Calculated properties

crystal & system & theory & remark & result \\
\hline
Mg-doped wurtzite ZnO with Mg on 50% of cation sites & (0001) growth plane, +2% biaxial strain, disorder represented by a single quasi-random Zn$_{24}$Mg$_{24}$O$_{48}$ supercell & r²SCAN & not checked against measurements & static permittivity perpendicular to c (at fixed strain) 6.99; static permittivity along c (at fixed strain) 8.62 \\
the reaction SiBrI* → SiBr* + I* on Si-terminated TaSi2(10-12) & - & harmonic transition-state theory on optB88-vdW//rev-vdW-DF2 & the same calculation in rev-vdW-DF2 missed its lab check on barriers; the surface itself rearranges & log10 of the backward rate constant in s⁻¹ (300 °C, per site at unit coverages) 4.8 \\